Simulation summary

| compound | case | theory | remark | result |
|---|---|---|---|---|
| orthorhombic Hf0.5Zr0.5O2 between TiN(111) electrodes with 5.6 more O per nm² | N atom (bonded to 6 Ti at 2.05 to 2.14 Å; 3.0 Å from the defect's centre; 1.1 Å into the electrode from the electrode's outer plane that the polarization points towards) at C on N's site (1.1 Å into the electrode from the electrode's outer plane that the polarization points towards) in a stack | r²SCAN ΔSCF | atoms' shifts narrowly missed their lab check; one small model of the interface; the oxide has a head-to-head domain wall | XPS binding-energy shift of N 1s from the same atom's defect-free value -0.11 eV |
| AlN | Ca–vacancy defect pair (Ca_Al–V_N), charge 0, atom: N with 3 Al at 1.83 to 1.84 Å and 1 Ca at 2.20 Å, 2.2 Å from the defect | HSE06 ΔSCF on r²SCAN geometries | such values missed their lab check | N 1s binding energy shift with respect to the pristine bulk -1.03 eV |
| layer of SiO₂ on top of Si₃N₄ | N atom (bonded to 3 Si at 1.70 to 1.92 Å; 2.7 Å from the defect's centre; 1.0 Å into the amorphous Si3N4 from the interface) at an O vacancy (charge -1; spin moment 1 μB; 0.4 Å into the amorphous SiO2 from the interface) in a stack | r²SCAN ΔSCF on HSE06 geometries | atoms' shifts narrowly missed their lab check; one small model of the interface; the mean of any spin-split line; the carrier is trapped on other atoms nearby | XPS binding-energy shift of N 1s from the same atom's defect-free value -1.52 eV |
| α-cristobalite SiO₂(101) surface with 4.9 single silanol groups per nm² | N atom (in ClH2NOV; bonded to 2 H and V; donating an H bond to O) of the adsorbed product of the step O-VOCl2* + NH3 → O-VOCl(NH2)* + HCl (earlier: VOCl3 binds at O-H and loses Cl as HCl), 0.61 nm⁻² coverage | r²SCAN ΔSCF on r²SCAN+rVV10 geometries | not checked against measurements; the product may have lower forms | shift in N 1s core ionisation energy relative to nitrogen attached to 3 H in NH₃ gas -1.35 eV; initial-state term of ΔEB(N 1s) relative to N attached to 3 H in NH₃ gas 1.47 eV; final-state component ΔE_final of the N 1s shift from N bonded to 3 H in NH₃ gas -2.82 eV |